| Crystal | Symmetry | Case | observed | Theory | Result |
|---|---|---|---|---|---|
| Au3In | Pmmn | - | - | isotropic Eliashberg theory in r²SCAN | isotropic Eliashberg T_c (r2SCAN) 1.0 K |
| AlCuMg | Pnma | - | - | r²SCAN+rVV10 | ρ_calc 3.98 g/cm^3; energy relative to competing phases 48 meV atom⁻¹; energy of cohesion 3.39 eV atom⁻¹; DOS at E_F 0.30 per eV per atom |
| 1T-niobium ditelluride | - | - | - | r²SCAN+rVV10, from the optical spectrum | intraband plasma frequency 3.69 eV |
| LiMoN2 | R3m | - | - | DFT (r2SCAN) | atomic volume 9.6 Å^3/atom |
| Rb2SnTe4Zr | Ama2 | - | - | r²SCAN+rVV10 | net magnetization 0.00 μ_B/atom |
| 3R-zirconium dichloride | - | - | - | r²SCAN+rVV10 | ρ_calc 4.19 g/cm^3; energy relative to competing phases -108 meV atom⁻¹; energy of cohesion 4.91 eV atom⁻¹ |
| Cu6S8SnW | F-43m | - | - | DFT (r2SCAN) | enthalpy of formation -0.49 eV atom⁻¹ |
| Pt3Rb2S4 | Fmmm | temperature: 300 | - | Boltzmann equation in PET-MAD, on a structure that the potential relaxed and DFT didn't | Tr(κ_L)/3 at room temperature (BTE, ML interatomic potential) 1.87 W/m·K; lattice thermal conductivity (LTC) along the highest-LTC direction, MLFF-based BTE, 300 K 2.96 W/m·K; lattice thermal conductivity along the least conductive direction at room temperature (BTE, machine-learned potential) 0.29 W/m·K; κ_L,max/κ_L,min at room temperature (MLIP, BTE) 10.13; isotropic average of κ_l at room temperature in the absence of isotopic disorder (MLFF-based Boltzmann transport calculation) 1.89 W/m·K; average phonon linewidth-to-frequency ratio at room temperature from the Boltzmann transport equation with a machine-learned interatomic potential 2.3 % |
| BaAlSi | P213 | - | - | DFT (r2SCAN) | max. atomic moment 0.07 μB; magnetic polarization J 0.00 T; abs(P(E_F)) 0.0 %; energy gain of the FM state over the most stable alternative spin configuration -13 meV per magnetic atom |
| N2NaNb | Pnma | - | - | r²SCAN+rVV10 | enthalpy of formation -0.97 eV atom⁻¹ |
| AlBr6Y | R3 | - | - | DFT (r2SCAN) | net magnetization 0.00 μ_B/atom |
| rubidium triborate (RbB3O5) | I-4 | - | - | DFT (r2SCAN) | ε_∞ 2.45; min. optical phonon freq. -108 cm-1; maximum zone-center phonon frequency with LO-TO splitting 1478 cm-1 |
| Li2In2GeSe6 | Cc | - | - | r²SCAN+rVV10 | heaviest directional mass among electrons and holes 1.87 m_e |
| tetragonal copper(I) sulfide | - | - | Cu2S (γ): hole mass = 3 m_e (optical) | r²SCAN, averaged at 300 K | average hole effective mass 1.81 m_e |
| BaS4Sb2 | C2/m | - | - | hybrid DFT (HSE06) | calculated electronic band gap 0.64 eV |
| wulfenite (PbMoO4) | I41/a | - | - | hybrid DFT (HSE06) | calculated electronic band gap 3.99 eV |